Calculated properties

Formula & Case & Method & Remark & Result \\
\hline
amorphous indium-zinc oxide (1:2 In:Zn) & In atom (bonded to 6 O; to 5 O without the defect; 3.53 Å from the defect) at an O vacancy (charge +2; the missing O was bonded to 2 In and 2 Zn; nearest metals In at 2.2 Å, Zn at 2.3 Å, Zn at 2.4 Å, In at 2.6 Å and Zn at 3.4 Å) & HSE06 on r²SCAN geometries & such values missed their lab check, which had only other elements; a learned potential made the glass; includes a lasting rearrangement of the glass & C_Q (e²qQ/h) of ¹¹⁵In 244 MHz \\
+2 charge state of a peroxide created by self-trapping of holes in a-In-Ga-O (In-to-Ga ratio of 3 to 1) & on atoms no more than a few Å from an O site at the VB top that originally had one Ga–O bond of 1.81 Å and In–O bonds of 2.08 and 2.09 Å & r2SCAN meta-GGA & a learned potential made the glass; not checked against measurements, and a related check on crystals missed; a single hole may be bound too weakly; one site in one model & (2+/+) CTL below the CBM 1.13 eV; (2+/+) CTL above the VBM 0.13 eV \\
theta-Al$_2$O$_3$ (001) slab model (space group C2/m, 8 cation layers, no substrate) & indexing cell: 11.8 × 2.9 × 5.6 Å, adsorbates: none & r²SCAN+rVV10 & not checked against measurements & mean cation–anion bond length in cation layer 1 (numbered from the surface, average of the two faces) 1.839 Å; mean cation–anion bond length in cation layer 2 (numbered from the surface, average of the two faces) 1.839 Å; mean cation–anion bond length in cation layer 3 (numbered from the surface, average of the two faces) 1.846 Å; mean cation–anion bond length in cation layer 4 (numbered from the surface, average of the two faces) 1.850 Å \\
C-type Y$_2$O$_3$ & nitrogen-for-oxygen substitution ($\mathrm{N_{O}}$), charge 0, spin 1/2, about C1 symmetry, nucleus: Y with 5 O at 2.22 to 2.33 Å and 1 N at 2.42 Å, 2.42 Å from the atom with the most spin & DD-PBE0 on HSE06 geometries & the isotropic part lacks core polarization & isotropic HFCC of ⁸⁹Y -28.6 MHz; A$_{dip}$(⁸⁹Y) (A∥ = A$_{iso}$ + 2A_dip) -7.67 MHz \\
single Ga impurity atom in a borosilicate glass of composition four B to 15 Si & charge q = +2, E$_F$ − E$_{VBM}$ = E$_g$/2, mean of the per-cell minimum-energy sites & HSE06 on r²SCAN geometries & not checked against measurements; the glass is a bond-switching model & E$_{sol}$ (ref. free Ga atom) 1.36 eV \\
N_O in amorphous In-Zn oxide (In:Zn = 1:5) & site: O, original bonds: Zn 1.96/1.99/2.01/2.09 Å, Fermi level: CBM, reference states: ½N$_2$ and ½O$_2$ & DD-PBE0 & a learned potential made the glass; not checked against measurements, and a related check on crystals missed; one site in one model & formation energy of the defect in the +1 charge state 5.29 eV; formation energy of the defect in the -1 charge state 3.59 eV \\
La$_2$O$_3$(0001) (hexagonal, hydroxylated, 10.0 OH/nm²) & reaction OH* + BuSH → SBu* + H2O (BuSH = butanethiol), simulation cell cross-section 1.20 nm² & ωB97M-V//r²SCAN+rVV10 & not checked against measurements; the slab has a lower form; the surface has many forms, and lower ones may exist & reaction energy with the products still adsorbed, referenced to the separated reactants -1.04 eV; reaction energy between isolated reactants and isolated products -0.32 eV; E$_{des}$ of the gaseous product 0.71 eV \\
bare Mo(110) versus amorphous Si$_3$N$_4$ with 4.3 NH$_2$ and 4.3 NH per nm² & initial uptake of bis(tert-butylimido)bis(dimethylamido)molybdenum after the inhibitor (dimethylamino)trimethylsilane (100 Pa; a layer with a one-molecule gap in each cell wherever it stays), at 10 Pa precursor & transition-state theory on rev-vdW-DF2//r²SCAN+rVV10 (no better than guessing on published processes) & this method missed its lab check on sticking probabilities; first steps on ideal surfaces, not a film's selectivity; one patch of a glass that a learned potential made; the slab has a lower form; this approach missed its lab check on selectivity; uptake on Mo(110) may be too high & log10[uptake rate on Mo(110) / uptake rate on Si$_3$N$_4$] at 150 °C 6.9; log10[uptake rate on Mo(110) / uptake rate on Si$_3$N$_4$] at 250 °C 7.3; log10[uptake rate on Mo(110) / uptake rate on Si$_3$N$_4$] at 350 °C 7.6 \\
gas-phase reaction V(NEt2)4 → VH(NEt2)3 + EtN=CHMe & - & ωB97M(2)//PBE0-D3(BJ) & not checked against measurements & reaction enthalpy at 298 K 177.3 kJ mol⁻¹ \\
OH-terminated a-MoO$_3$ (4.1 OH/nm²) as a model for molybdenum native oxide & reaction OH* + AcOH → OAc* + H2O (AcOH = acetic acid), simulation cell cross-section 1.46 nm² & r²SCAN+rVV10 & not checked against measurements; one patch of a glass that a learned potential made & reaction energy with the products still adsorbed, referenced to the separated reactants -0.59 eV; reaction energy between isolated reactants and isolated products 0.00 eV; E$_{des}$ of the gaseous product 0.59 eV \\
SiOCH model surface of methylated a-SiO$_2$ (2.8 Si-CH$_3$/nm², 1.4 OH/nm²) & reaction C6H15Si* + H2 → C6H16Si + H* at a full inhibitor layer of butyl(dimethylamino)dimethylsilane (bound by SiMe2(nBu)(NMe2) + H* → SiC6H15* + C2H7N; 0.7 per nm²), surface cell area 1.45 nm², p = 10 Pa & transition-state theory on rev-vdW-DF2//r²SCAN+rVV10 & r2SCAN+rVV10 missed its lab check on layers' densities and losses; one patch of a glass that a learned potential made; the slab may have a lower form & Arrhenius E$_a$ of the reaction from the adsorbed state at 250 °C 2.48 eV; common logarithm of the forward reaction rate coefficient (per second, from the adsorbed state) at 250 °C -15.7; log10 k$_r$ (reverse reaction, k$_r$ in s⁻¹) at 250 °C -1.2; base-10 logarithm of the reactive sticking coefficient, 250 °C -26.8 \\
Si3Ge (P-4m2) with N on 12.5% of the Ge sites (1.5×10²¹ cm⁻³) & ordered alloy, periodic array of neutral dopants, at the undoped r2SCAN lattice, site symmetry m, no spin-orbit coupling & LAK on r²SCAN geometries & not checked against measurements; another form is close in energy, and other methods may prefer it & energy of the conduction valley at 0.33 of the way from Γ to Z relative to the band edge (undoped host) 0.156 eV; change on doping in the energy of the conduction valley at 0.33 of the way from Γ to Z relative to the band edge 0.047 eV \\